PBEsol at r2SCAN's lattice gives B on Si's site next to interstitial Li in alpha-quartz SiO2 in P3221 (charge 0, C1 but nearly C2 symmetry) a mean distance from B to 2 O neighbours (for the defect's B) of 1.442 Å.